When orthorhombic NiCu2GeS4 in Fmm2 is calculated with optPBE-vdW (remark: doubtful), the largest spin moment on one atom is 0.337 μB.

When a neutral As vacancy in tetragonal ordered GaP0.5As0.5 in P-4m2 (simulation box of 32 atoms) is calculated with r2SCAN, the largest spin moment on one atom is 0.088 μB.

When rhombohedral ErRbO2(11-20) in R-3m (thickness t = 6.9 Å) is calculated with PBEsol, the largest spin moment on one atom is 2.851 μB.

We ran r2SCAN+rVV10 on triclinic ZnCrSF5 in P1 and found that its largest spin moment on one atom is 2.541 μB.